Simulation summary

## C49 zirconium disilicide(021) surface, top layer Si, then Si and Zr
DFT (r2SCAN) results
work function: 4.82 eV
measured: ZrSi2 (Cmcm): work function = 3.95 eV

## PtSnTe(210) surface (P213, No. 198), top layer Sn, then Pt
DFT (r2SCAN) results
work function: 4.47 eV

## half-Heusler MgPtSb (F-43m), (111) surface, ending in Mg over Pt
DFT (r2SCAN) results
work function: 3.02 eV

## Pr2Pd2In (P4/mbm), (110) surface, ending in Pd over Pr2Pd2
DFT (r2SCAN) results
work function: 3.89 eV

## Ca2Pd3Ge(0001) surface (R-3m, No. 166), top layer a half layer of Ge, then Ca
DFT (r2SCAN) results
work function: 2.74 eV

## NiAs-type PtSn(10-10) surface, top layer Sn, then 2 Pt
DFT (r2SCAN) results
work function: 4.45 eV

## LaPdGe2(010) surface (Cmcm, No. 63), top layer Pd, then 2 Ge
DFT (r2SCAN) results
work function: 4.66 eV

## DyCuPb(0001) surface (P63mc, No. 186), top layer Dy, then Pb
DFT (r2SCAN) results
work function: 3.32 eV